Relaxed structures from a DFT study of the gas-phase abstraction Al(CH3CH(CH3)O)(CH3)2 + O → Al(CH3CH(CH3)O)(CH2)(CH3) + OH

They can include metastable forms and fragments. Learned potentials proposed many of the starting structures.

The products' complex (1 Al, 5 C, 13 H and 2 O atoms, triplet), relaxed in ωB97X-D3(BJ):
21
pbc="F F F"
Al 1.194 0.064 -0.442
C 2.516 0.192 -1.842
H 2.269 0.126 -2.91
H 3.599 0.255 -1.669
H 2.557 -0.247 1.471
C 0.756 2.493 -0.051
H 0.198 2.412 0.884
H 1.814 2.769 -0.012
H 0.207 2.63 -0.986
C -1.209 -2.196 0.289
H -0.929 -2.829 -0.567
H -0.373 -2.186 1.008
H -2.085 -2.648 0.782
C -1.513 -0.775 -0.181
H -2.365 -0.814 -0.886
C -1.894 0.137 0.984
H -2.111 1.154 0.62
H -2.79 -0.239 1.503
H -1.068 0.187 1.713
O -0.414 -0.247 -0.898
O 1.641 -0.238 1.188
